- Mg2SnO4 (Cmc21, #36), 5 GPa: r²SCAN lattice constant a 2.966 Å, lattice constant b 9.795 Å, lattice constant c 9.908 Å, density 5.337 g/cm³, mean distance to the nearest neighbour 2.036 Å, mean distance from the Sn site to its 6 nearest neighbours 2.064 Å [observed: Mg2SnO4 (Fd-3m) at ambient pressure: density 4.74 g/cm³]
- HfPbGe2O8 (C2/m, #12), constrained to the HfSnGe2O8 lattice: SOGGA11-X computed smallest direct gap 5.263 eV
- Ti3Ge (Pm-3n, #223), constrained to the Ti3Sn lattice: mBEEF net moment 0.94 μB per atom
- BiSbSSe2 (P3m1, #156): optPBE-vdW hole mass (harmonic mean over directions) 0.362 m_e, shear modulus (Hill average) 13.78 GPa, Young's modulus (Hill average) 35.56 GPa, elastic constant C11 74.73 GPa, elastic constant C12 23.03 GPa
- Ge7STe6 (R-3m, #166), constrained to the Sn7STe6 lattice: SevenNet-0 (machine-learned potential) (remark: without LO-TO splitting) top optical phonon 174 cm⁻¹
- Fr2MoAgI6 (Fm-3m, #225): HSE06 (remark: without LO-TO splitting) top optical phonon 173 cm⁻¹
- La2PtSe (R-3m, #166): rev-vdW-DF2 (remark: without LO-TO splitting) top optical phonon 150 cm⁻¹
- ZrPdCu4 (F-43m, #216): r²SCAN computed band gap 0.00 eV